{"compound": "reaction Ru(dmpd)2* → Ru(dmpd)* + dmpd* on Ru(0001) precovered with 7.5 O per nm²", "system": "1.59 nm² cell, dmpd: 2,4-dimethylpentadienyl", "method": "harmonic transition-state theory on rev-vdW-DF2", "remark": "this method missed its lab check on clean surfaces' barriers; the barrier may be far too high, as the path may not begin at the reactant's lowest pose; any barrier to entering the layer is left out; DFT didn't follow the whole path; the saddle is mainly another motion than the bond's breaking; may be too fast, as any rise to the separated fragments isn't counted", "common logarithm of the reaction probability per surface collision from the gas phase at 300 °C, layer blocking not included": -1.8}
{"compound": "the reaction Mo((CH3)3CN)2Cl2* → Mo((CH3)3CN)2Cl* + Cl* on Mo(110) precovered with 3.4 C2H5 per nm²", "system": "1.75 nm² cell", "method": "harmonic transition-state theory on RPBE//rev-vdW-DF2", "remark": "the saddle has no imaginary mode on a rigid slab; may be too fast, as any rise to the separated fragments isn't counted", "common logarithm of the reaction probability per surface collision from the gas phase at 300 °C, layer blocking not included": -8.7}
{"compound": "reaction Rh(C2H4)2(acac)* → Rh(CH3C(O)CHC(CH2)O)(C2H4)2* + H* on Rh(111) precovered with 5.1 C2H5 per nm²", "system": "1.57 nm² cell, acac: acetylacetonate", "method": "harmonic transition-state theory on RPBE//rev-vdW-DF2", "remark": "the barrier may be too high, as the path starts above the reactants' lowest state; may be too fast, as any rise to the separated fragments isn't counted", "common logarithm of the reaction probability per surface collision from the gas phase at 300 °C, layer blocking not included": -30.1}
{"compound": "reaction Ir(EtCp)(cod)* → Ir(cod)* + (EtCp)* on Ir(111) precovered with 5.6 CO per nm²", "system": "1.61 nm² cell, cod: 1,5-cyclooctadiene", "method": "harmonic transition-state theory on rev-vdW-DF2", "remark": "this method missed its lab check on clean surfaces' barriers; the barrier may be too high, as the path starts above the reactants' lowest state; any barrier to entering the layer is left out; DFT didn't follow the whole path; may be too fast, as any rise to the separated fragments isn't counted", "common logarithm of the reaction probability per surface collision from the gas phase at 300 °C, layer blocking not included": -4.6}